Simulation summary

When an O atom (bonded to 2 In and 2 Ga; 2.77 Å from the defect) at interstitial H (charge -1; as H on metal; nearest metals Ga at 1.6 Å, Ga at 2.1 Å, In at 2.9 Å, Ga at 3.0 Å and Ga at 3.0 Å) in a-In-Ga-O (cation ratio In:Ga = 1:5) is calculated with HSE06 on r²SCAN geometries (remark: such values missed their lab check; a learned potential made the glass; usually not the lowest form at this charge), the ¹⁷O C_Q is -2.13 MHz. We ran HSE06 on the complex formed by nitrogen substituting for oxygen and chlorine substituting for oxygen in monoclinic zirconia (charge -1, spin 1/2, on the O site with 4 Zr at a mean 2.21 Å and the O site with 3 Zr at a mean 2.09 Å, about C1 symmetry, nucleus: Zr with 7 O at 2.06 to 2.28 Å, 3.11 Å from the atom with the most spin) (remark: hardly checked against measurements for such a metal; much of the isotropic part may be the PAW potential's error; the isotropic part is numerically unsure by about 3 MHz; the orbital term is left out, and may be large; the isotropic part lacks core polarization) and found that its isotropic component of the ⁹¹Zr hyperfine tensor is 32.1 MHz. When W on Hf's site next to a vacancy of O in monoclinic HfO2 [P21/c] (on the O site with 4 Hf neighbours at a mean 2.20 Å, net spin 1 μB at charge +1 and 2 μB at charge 0) is calculated with HSE06 (remark: the host also self-traps holes; such energies were too low in their lab check), the E_em for hole capture at q = 0 (vertical, if radiative) is 2.90 eV and the vertical optical transition energy for hole ionization at q = +1 is 4.59 eV. When an In atom (bonded to 5 O; 3.96 Å from the defect) at an O vacancy with one H 3.7 Å away (charge -1; as H on metal; the missing O was bonded to 1 In and 2 Ga; the metals nearest to the vacant site are In at 1.5 Å, In at 2.0 Å, In at 2.4 Å, In at 3.3 Å and Ga at 3.3 Å) in amorphous In-Ga oxide (In:Ga = 1:1) is calculated with HSE06 on r²SCAN geometries (remark: such values missed their lab check, which had only other elements; a learned potential made the glass; it may ionize in a larger cell; metals trap two of the electrons, and in HSE06 such forms are almost never as stable as charge +1; the sign means little, as η is near 1), the ¹¹⁵In C_Q is 336 MHz. We ran rev-vdW-DF2 on a 5-atom Pd cluster on β-Si3N4(10-10) with 4.5 NH2 and 4.5 NH per nm² (lowest form found, unreacted with the surface) (remark: the same calculation in r2SCAN+rVV10 missed its lab check) and found that its formation energy per metal atom (reference: bulk metal) is 1.51 eV, its average binding energy per atom of the supported cluster, free-atom reference (positive = bound) is 2.51 eV and its fragmentation energy into adsorbed clusters of 3 and 2 atoms is 2.21 eV. When the reaction Mo(CH2CHCH2)Cp(CO)2* → Mo(CH2CHCH2)(CO)2* + (Cp)* on Mo(321) precovered with 1.8 CH2CHCH2 per nm² (slab cell with a surface area of 1.67 nm²) is calculated with rev-vdW-DF2 (remark: the layer rearranges into a higher form than its reference, and a lower one may exist; the search may have missed a lower arrangement of the layer), the Mo-C bond length in the transition state (breaking bond) is 3.28 angstrom, the ν_imag of the transition state (magnitude, slab frozen) is 75 cm-1, the q_Bader(ads) at the TS is -3.27 e and the zero-point vibrational energy correction to the forward reaction barrier is -0.06 eV. When an O atom (bonded to C and Ti; one of 2 alike) of intact adsorbed Ti(OiPr)4 on bare C54-TiSi2(001) (coverage 0.64 per nm²) is calculated with r²SCAN ΔSCF on r²SCAN+rVV10 geometries (remark: its lab check passed, but had no case like this; the thin slab distorts; the surface is metastable, as it has a lower form), the binding energy of the O 1s photoemission line (zero at the Fermi level, calibrated using one measured line) is 530.82 eV. We ran PBE0-D3(BJ)//ωB97X-D3(BJ) on the product complex of the gas-phase ligand exchange MoO2(acac)2 + AlCl3 → MoO2(acac)Cl + Al(acac)Cl2 (singlet; acac: acetylacetonate) (remark: not checked against measurements) and found that its ΔH(298 K) relative to separated reactants is -196.4 kJ/mol. When the gas-phase metathesis reaction Co(C5H7O2)2 + BCl₃ ⟶ Co(C5H7O2)Cl + BCl₂OC(CH₃)(CHC(CH₃)(O)) (acac: acetylacetonate) is calculated with ωB97M-V//ωB97X-D3(BJ) (remark: not checked against measurements), the 298 K reaction enthalpy is -62.7 kJ/mol, the ΔG_r at 1 bar and 100 °C is -67.5 kJ/mol, the ΔG_r at 1 bar and 200 °C is -68.9 kJ/mol, the ΔG_r at 1 bar and 300 °C is -70.2 kJ/mol and the ΔG_r at 1 bar and 400 °C is -71.6 kJ/mol. When the complex formed by the gallium self-interstitial and cadmium substituting for gallium in wurtzite gallium nitride [P6₃mc, #186] (lowest-energy configuration for each charge state) is calculated with DD-r²SCAN (remark: not checked against measurements), the lowest principal value of the defect elastic dipole, q = +2, Fermi energy at the valence-band maximum (expansion positive) is 25.6 eV, the P_2 (principal elastic dipole components ordered P_1 ≤ P_2 ≤ P_3, positive = expansive), q = +2, E_F = E_VBM is 26.7 eV and the P_max(q = +2, E_F = E_VBM), largest eigenvalue of the elastic dipole tensor (positive = expansion) is 28.9 eV. When an extra W atom in amorphous SiO2 of ordinary density, built by bond switching (Fermi level at mid-gap) is calculated with PBEsol on r²SCAN geometries (remark: not checked against measurements; the glass is a bond-switching model; no lower charge was tried; this method may prefer other sites), the minimum-energy charge state q is 0.00 e. We ran BEEF-vdW on rev-vdW-DF2 geometries on an ordered monolayer of the carboxylic acid C13H10O2 (R-COOH → RCOO* + ½ H2, R = biphenyl-4-yl) on bare Ir(111) (5.24 molecules per nm², 2 per cell) (remark: not checked against measurements) and found that its work function Φ of the uncoated substrate is 5.72 eV.